1. trigonal W2MoO9 in P-3m1, +1.5% uniaxial strain along [0001]: r2SCAN meta-GGA lattice constant a 5.349 Å, lattice constant c 6.685 Å, density 6.091 g/cm³, mean distance to the nearest neighbour 1.902 Å, shortest distance from Mo to its first shell of neighbours 1.899 Å, longest distance from Mo to its first shell of neighbours 1.899 Å
2. gallium telluride, 2D sheet: r2SCAN meta-GGA lattice constant a 4.087 Å, mean distance to the nearest neighbour 2.554 Å, height between the outermost atoms 4.948 Å, shortest distance from Ga to its first shell of neighbours 2.433 Å, longest distance from Ga to its first shell of neighbours 2.674 Å
3. rhombohedral PbCdS2 in R3m: GGA-PBE lattice constant a 4.253 Å, lattice constant c 46.86 Å, density 5.208 g/cm³, mean distance to the nearest neighbour 2.665 Å
4. monoclinic ordered Sn0.5Si0.5O2 in P21, +2% biaxial strain in the (001) plane: GGA-PBEsol lattice constant a 5.361 Å, lattice constant b 9.029 Å, lattice constant c 5.283 Å, density 3.157 g/cm³, mean distance to the nearest neighbour 1.677 Å, shortest distance from Si to its first shell of neighbours 1.615 Å
5. tetragonal cadmium aluminate in I-4, at 4 GPa: GGA-PBEsol lattice constant a 4.779 Å, lattice constant c 7.887 Å, density 4.247 g/cm³, mean distance to the nearest neighbour 1.819 Å, mean distance from the O site to its 3 nearest neighbours 1.902 Å
6. Hf5Zr3N8 in Cm, -2% uniaxial strain along [010]: GGA-PBEsol lattice constant a 10.67 Å, lattice constant b 3.128 Å, lattice constant c 11.12 Å, density 11.63 g/cm³, mean distance to the nearest neighbour 2.232 Å, shortest distance from Zr to its first shell of neighbours 2.257 Å
7. rhombohedral Bi2STe2 in R3m: PBE+D3(BJ) lattice constant a 4.259 Å, lattice constant c 29.06 Å, density 7.693 g/cm³, mean distance to the nearest neighbour 2.967 Å; vs expt.: Bi2STe2 (tetradymite, R-3m): density 7.3 g/cm³ (natural mineral)
8. tetragonal Na2Ni2CS in P4mm: GGA-PBEsol lattice constant a 3.553 Å, lattice constant c 8.122 Å, density 3.359 g/cm³, mean distance to the nearest neighbour 2.288 Å, shortest distance from S to its first shell of neighbours 2.328 Å, longest distance from S to its first shell of neighbours 2.328 Å
9. trigonal ordered In0.5Al0.25Ga0.25As in P3m1: GGA-PBEsol lattice constant a 4.147 Å, lattice constant c 13.67 Å, density 5.105 g/cm³, mean distance to the nearest neighbour 2.507 Å, shortest distance from As to its first shell of neighbours 2.460 Å, longest distance from As to its first shell of neighbours 2.634 Å
10. trigonal LiMnAlF6 in P321: PBE+U lattice constant a 8.607 Å, lattice constant c 4.772 Å
11. orthorhombic lanthanum cobaltite in Imma, spins ferromagnetic: GGA-PBE lattice constant a 5.407 Å, lattice constant b 7.714 Å, lattice constant c 5.501 Å, density 7.117 g/cm³, mean distance to the nearest neighbour 2.044 Å; vs expt.: LaCoO3 (R-3c): density 7280 kg/m³ (298 K, from lattice constants)
12. Cd3ZnSe4 in P3m1, +4.5% uniaxial strain along [11-20]: GGA-PBEsol lattice constant a 4.186 Å, lattice constant c 13.72 Å, density 5.552 g/cm³, mean distance to the nearest neighbour 2.557 Å, shortest distance from Cd to its first shell of neighbours 2.611 Å, longest distance from Cd to its first shell of neighbours 2.634 Å